{"formula": "gaseous Co(thd)3", "case": "thd: 2,2,6,6-tetramethyl-3,5-heptanedionato", "xc": "PBE0-D3(BJ)", "Co-O distance (centre to ligand) [Å]": 1.866, "intrinsic atomic orbital charge on the central Co [e]": 1.35, "Bader charge on the central Co [e]": 1.58}
{"formula": "SiHOH(a) → OH(a) + SiH(a) at the Si-terminated MoSi2(112) surface, tetragonal polymorph", "xc": "rev-vdW-DF2", "O-Si distance in the transition state (breaking bond) [Å]": 1.77, "magnitude of the transition state's imaginary frequency (rigid slab) [cm-1]": 119, "net Bader charge on the adsorbate in the transition state [e]": -0.15, "zero-point correction to the forward barrier [eV]": -0.02}
{"formula": "amorphous Ta2O5 (4.7 OH per nm²) with Ru(EtCp)2 chemisorbed at a surface O-H site as O-Ru(EtCp)* after loss of one ethylcyclopentadiene molecule", "case": "reaction Ru(EtCp)* + H2 → RuH(EtCp)* + H* (with that H on an atom that held the fragment), surface cell area 1.27 nm², p = 10 Pa", "xc": "transition-state theory on rev-vdW-DF2//r2SCAN+rVV10", "remark": "not checked against measurements; one patch of a glass that a learned potential made; the adsorbed molecule has a nearly broken bond; the slab has a lower form", "Arrhenius activation energy of the reaction from the adsorbed state (250 °C) [eV]": 1.16, "log10 of the rate constant of the reaction from the adsorbed state in s⁻¹ (250 °C)": 1.8, "log10 of the forward rate per site in s⁻¹, ignoring the reverse reaction (250 °C)": -5.8}
{"formula": "fragmentation Ta(CH3)(NH2)Cl2(a) → Ta(NH2)Cl2(a) + CH3(a) on (10-11)-oriented ε-TaN with nitrogen termination", "xc": "rev-vdW-DF2", "remark": "this method puts whole depositions too far uphill", "reaction energy (each species adsorbed separately) [eV]": -0.39}
{"formula": "the gas-phase ligand exchange ScCl3 + BH3 → ScHCl2 + BH2Cl", "xc": "r2SCAN-D4//ωB97X-D3(BJ)", "remark": "not checked against measurements", "reaction enthalpy at 298 K [kJ/mol]": 126.0}
{"formula": "threefold-coordinated As with a dangling bond (bonded to one Al, one Ga and one In) near the interface of Al2O3 on As-terminated (001) In0.5Ga0.5As", "case": "1.0 Å into the In0.5Ga0.5As from interface 2, the lower As-terminated (001) face of In0.5Ga0.5As against Al2O3, total charge 0, reaction: As• + NH3 → As-NH2 + H", "xc": "r2SCAN + harmonic transition-state theory", "remark": "one path at one site in one model; the bonds that change differ from those named; the released atom ends up bonded, not free; only H's modes are counted; no tunnelling; not checked against measurements", "kinetic isotope effect on the forward rate, hydrogen over deuterium (at 125 °C)": 6.0, "kinetic isotope effect on the forward rate, hydrogen over deuterium (at 400 °C)": 2.9, "kinetic isotope effect on the reverse rate, hydrogen over deuterium (at 125 °C)": 2.3, "kinetic isotope effect on the reverse rate, hydrogen over deuterium (at 400 °C)": 1.8}
{"formula": "amorphous oxide with a metal composition of In:Ga:Zn = 2:1:2", "case": "H atom (of a hydroxyl; nearest O at 1.020 and 1.52 Å; its O has Ga at 1.88 Å (which has 4 O), Zn at 2.03 Å (4 O), Zn at 2.14 Å (6 O)) at interstitial H (charge +1; as a hydroxyl; nearest metals Ga at 2.3 Å, Ga at 2.3 Å, Zn at 2.7 Å, In at 2.8 Å and Zn at 3.0 Å)", "xc": "LAK on r2SCAN geometries", "remark": "such values missed their lab check, which had only other elements; a learned potential made the glass", "quadrupole coupling C_Q of ²H [MHz]": 0.144, "field-gradient asymmetry η": 0.04}
{"formula": "atomic H adsorbed on Rh(111) precovered with 7.6 H per nm²", "case": "1.57 nm² cell", "xc": "rev-vdW-DF2", "shortest bond from adsorbate H to surface Rh [Å]": 1.84}
{"formula": "clean GaP(001) with the (2×4) mixed-dimer reconstruction", "case": "reaction AsH3(g) → AsH2* + H* (dissociative adsorption; AsH2 goes to the Ga atom and H to the P atom) at the two atoms of one dimer (bare Ga and bare P), lateral cell area of 2.36 nm²", "xc": "r2SCAN+rVV10", "As-Ga distance at the transition state (a bond that the reaction forms) [Å]": 2.52, "H-P distance at the transition state (a bond that the reaction forms) [Å]": 1.84, "As-H distance at the transition state (a bond that the reaction breaks) [Å]": 1.73, "lower bound on the transition state's imaginary frequency [cm-1]": 916}
{"formula": "amorphous In-Ga-Zn oxide (In:Ga:Zn = 2:3:1)", "case": "Ga atom (bonded to 4 O; 3.21 Å from the defect) at interstitial H (charge -1; as a hydroxyl; nearest metals Ga at 2.5 Å, In at 2.5 Å, Ga at 2.6 Å, Ga at 3.0 Å and Ga at 3.0 Å)", "xc": "r²SCAN", "remark": "not checked against measurements; a learned potential made the glass; it may ionize in a larger cell; metals trap two of the electrons, and in HSE06 such forms are almost never as stable as charge +1; without the cell's charged background, about 0.2 eV higher per unit of positive charge; with the core hole its sign may differ", "initial-state Ga 1s binding-energy shift (relative to its element's mean in the defect-free film) [eV]": 0.30, "initial-state Ga 1s binding-energy shift (relative to the same atom without the defect) [eV]": -0.07}
{"formula": "gas-phase reaction Pt(CO)3(NMe3) → Pt(CO)2(NMe3) + CO", "xc": "PBE0-D3(BJ)", "remark": "not checked against measurements", "bond dissociation enthalpy at 298 K [kJ/mol]": 77.5, "reaction entropy at 298 K and 1 bar [J/(mol K)]": 161}
{"formula": "Ru(EtCp)2 adsorbed on bare Mo(110)", "case": "intact molecule, surface coverage 0.89 nm^-2", "xc": "rev-vdW-DF2", "remark": "the same calculation in r2SCAN+rVV10 missed its lab check; partly dissociated, with a bond stretched by over 18%", "adsorption energy (negative if bound) [eV]": -2.75}